compound	space group	method	remark	energy relative to the Immm structure [meV/atom]
Mo3 Ti1	P4/mmm	EAM (force field)	-	2.37
calcium peroxide	I4_1/amd	PET-MAD-S 1.6 (machine-learned potential)	-	825.1
N	P63/mmc	PBEsol+D3(BJ)	doubtful: it includes the strain energy of another functional's geometry	17.60